Calculated properties

We ran AM05 on Ba substituting for La in LaAl6 (P4/nbm) (1 in 4) and found that its density of states within about 0.4 eV of the Fermi level is 0.303 states/eV per atom. We ran optB86b-vdW on a neutral vacant C site (next to 3 Hf and 3 Ta) in Hf2Ta3C5 (C2/m, No. 12) (30-site supercell) and found that its density of states within about 0.4 eV of the Fermi level is 0.273 states/eV per atom. When SiC (I4/mmm, No. 139) (at a (001) biaxial strain of +2%) is calculated with vdW-DF-cx (remark: doubtful), the density of states within about 0.4 eV of the Fermi level is 0.132 states/eV per atom. When ZrTi2C3 (P-3m1) is calculated with optB86b-vdW, the density of states within about 0.4 eV of the Fermi level is 0.164 states/eV per atom. When a neutral vacant Ce site in CeMn2Ge2 (I4/mmm, No. 139) (25-site supercell) is calculated with DFT-PBEsol (remark: doubtful), the density of states within about 0.4 eV of the Fermi level is 1.434 states/eV per atom, the spin polarisation near the Fermi level is -35.61 % and the net spin moment of the cell is 17.57 μB. We ran rSCAN on β-SrSi2 (I41/amd) and found that its density of states within about 0.4 eV of the Fermi level is 0.285 states/eV per atom. We ran DFT-r2SCAN on a F atom occupying an O lattice site (site 1 of 2) in SrCa2Cu3O6 (P2/m, No. 10) (1 of 12 replaced) and found that its density of states within about 0.4 eV of the Fermi level is 0.172 states/eV per atom. When HfZrTi2Si4 (P-1) is calculated with DFT-r2SCAN, the density of states within about 0.4 eV of the Fermi level is 0.335 states/eV per atom. We ran DFT-PBEsol on a W atom occupying a vanadium lattice site in half-Heusler VCoSb (1 of 8 replaced) and found that its density of states within about 0.4 eV of the Fermi level is 1.006 states/eV per atom, its spin polarisation near the Fermi level is 82.61 %, its net spin moment of the cell is 8.996 μB and its largest spin moment on one atom is 1.418 μB. When a Fe atom occupying a Mo lattice site in TaMoS2Se2 (P-6m2, No. 187) (-3% biaxial strain in the (0001) plane (indexed on the ordered cell), 1 in 4) is calculated with DFT (LDA), the density of states within about 0.4 eV of the Fermi level is 0.605 states/eV per atom, the spin polarisation near the Fermi level is 11.82 %, the net spin moment of the cell is 1.501 μB and the largest spin moment on one atom is 1.392 μB. We ran r2SCAN+rVV10 on a neutral vacant Hf site in HfPtSe2Te2 (P3m1, No. 156) (24-site supercell) and found that its density of states within about 0.4 eV of the Fermi level is 0.298 states/eV per atom. We ran vdW-DF on a neutral vacant Se site (site 4 of 4) in TaSSe (P3m1, No. 156) (36-site supercell) and found that its density of states within about 0.4 eV of the Fermi level is 0.589 states/eV per atom. We ran vdW-DF-C09 on CoCu2Al (R-3m, No. 166) and found that its density of states within about 0.4 eV of the Fermi level is 0.701 states/eV per atom, its spin polarisation near the Fermi level is -45.85 % and its largest spin moment on one atom is 1.551 μB. We ran DFT-PBEsol on a neutral vacant Ga site (site 1 of 4) in Ga4AlAs2Sb3 (R3m, No. 160) (30-site supercell) and found that its density of states within about 0.4 eV of the Fermi level is 0.274 states/eV per atom. When Hf2CN (P-1, No. 2) is calculated with DFT-PBEsol, the density of states within about 0.4 eV of the Fermi level is 0.220 states/eV per atom. We ran DFT-PBE on a sheet of SbNbSe4 (under +3% of biaxial strain in its plane) and found that its density of states within about 0.4 eV of the Fermi level is 0.283 states/eV per atom.